DFT results

Q: What does r²SCAN+rVV10 give for a P4mm PbZr0.5Ti0.5O3(001) slab between two SrO-terminated SrRuO3(001) electrodes held at the same potential (17 cation planes thick, ending in (Zr,Ti)O2, ordered alloy, cubic perovskite SrRuO3 strained to fit the film, abrupt single-domain model, planes counted from the interface that the polarization points away from) (remark: not checked against measurements)?
A: The out-of-plane component of the cation–anion relative polar displacement for cation layer 13 is 0.28 Å, the out-of-plane component of the cation–anion relative polar displacement for cation layer 14 is 0.37 Å, the out-of-plane component of the cation–anion relative polar displacement for cation layer 15 is 0.28 Å, the out-of-plane component of the cation–anion relative polar displacement for cation layer 16 is 0.37 Å and the out-of-plane component of the cation–anion relative polar displacement for cation layer 17 is 0.25 Å.

Q: What does r²SCAN+rVV10 give for a shorted capacitor of tetragonal (P4mm) PbZr0.5Ti0.5O3 (001) between SrO-ended SrNbO3(001) electrodes (17 cation planes thick, ending in (Zr,Ti)O2, ordered alloy, cubic perovskite SrNbO3 strained to fit the film, abrupt single-domain model, planes counted from the interface that the polarization points away from) (remark: not checked against measurements)?
A: The out-of-plane component of the cation–anion relative polar displacement for cation layer 13 is 0.30 Å, the out-of-plane component of the cation–anion relative polar displacement for cation layer 14 is 0.39 Å, the out-of-plane component of the cation–anion relative polar displacement for cation layer 15 is 0.24 Å, the out-of-plane component of the cation–anion relative polar displacement for cation layer 16 is 0.25 Å and the out-of-plane component of the cation–anion relative polar displacement for cation layer 17 is 0.04 Å.

Q: What does r²SCAN+rVV10 give for a shorted capacitor of tetragonal (P4mm) BaTiO3 (001) between Pd(001) electrodes (16 cation planes thick, ending in TiO2 below and BaO above, fcc Pd strained to fit the film, abrupt single-domain model, polarized toward the top interface, reached by spontaneous reversal from the opposite polarity, planes counted from the interface that the polarization points away from) (remark: not checked against measurements)?
A: The out-of-plane component of the cation–anion relative polar displacement for cation layer 13 is 0.14 Å, the out-of-plane component of the cation–anion relative polar displacement for cation layer 14 is 0.14 Å, the out-of-plane component of the cation–anion relative polar displacement for cation layer 15 is 0.14 Å and the out-of-plane component of the cation–anion relative polar displacement for cation layer 16 is 0.14 Å.

Q: What does r²SCAN+rVV10 give for a P4mm BaTiO3(001) slab between two RuO2-terminated SrRuO3(001) electrodes held at the same potential (t_FE = 17 cation layers, BaO-terminated, film strain ε_xx = ε_yy = -3%, cubic perovskite SrRuO3 strained to the FE lattice, sharp interfaces, single domain, layer index starting at the interface at the tail of P) (remark: not checked against measurements)?
A: The out-of-plane component of the cation–anion relative polar displacement for cation layer 13 is 0.18 Å, the out-of-plane component of the cation–anion relative polar displacement for cation layer 14 is 0.19 Å, the out-of-plane component of the cation–anion relative polar displacement for cation layer 15 is 0.17 Å, the out-of-plane component of the cation–anion relative polar displacement for cation layer 16 is 0.18 Å and the out-of-plane component of the cation–anion relative polar displacement for cation layer 17 is 0.18 Å.

Q: What does r²SCAN+rVV10 give for tetragonal (P4mm) PbZr0.5Ti0.5O3(001) sandwiched between short-circuited Cu(001) electrodes (17 cation planes thick, ending in (Zr,Ti)O2, ordered alloy, fcc Cu strained to fit the film, abrupt single-domain model, planes counted from the interface that the polarization points away from) (remark: not checked against measurements)?
A: The out-of-plane component of the cation–anion relative polar displacement for cation layer 13 is 0.33 Å, the out-of-plane component of the cation–anion relative polar displacement for cation layer 14 is 0.43 Å, the out-of-plane component of the cation–anion relative polar displacement for cation layer 15 is 0.33 Å, the out-of-plane component of the cation–anion relative polar displacement for cation layer 16 is 0.39 Å and the out-of-plane component of the cation–anion relative polar displacement for cation layer 17 is 0.34 Å.

Task: estimate the r²SCAN+rVV10 result for a shorted capacitor of tetragonal (P4mm) BaTiO3 (001) between Au(001) electrodes (17 cation planes thick, ending in TiO2, fcc Au strained to fit the film, abrupt single-domain model, planes counted from the interface that the polarization points away from) (remark: not checked against measurements).
Answer: out-of-plane component of the cation–anion relative polar displacement for cation layer 13 0.02 Å, out-of-plane component of the cation–anion relative polar displacement for cation layer 14 0.00 Å, out-of-plane component of the cation–anion relative polar displacement for cation layer 15 -0.04 Å, out-of-plane component of the cation–anion relative polar displacement for cation layer 16 0.00 Å and out-of-plane component of the cation–anion relative polar displacement for cation layer 17 -0.07 Å

Q: What does r²SCAN+rVV10 give for a P4mm PbTiO3(001) slab between two SrO-terminated SrRuO3(001) electrodes held at the same potential (t_FE = 17 cation layers, TiO2-terminated, film strain ε_xx = ε_yy = -2%, cubic perovskite SrRuO3 strained to the FE lattice, sharp interfaces, single domain, layer index starting at the interface at the tail of P) (remark: not checked against measurements)?
A: The out-of-plane component of the cation–anion relative polar displacement for cation layer 13 is 0.30 Å, the out-of-plane component of the cation–anion relative polar displacement for cation layer 14 is 0.34 Å, the out-of-plane component of the cation–anion relative polar displacement for cation layer 15 is 0.29 Å, the out-of-plane component of the cation–anion relative polar displacement for cation layer 16 is 0.32 Å and the out-of-plane component of the cation–anion relative polar displacement for cation layer 17 is 0.24 Å.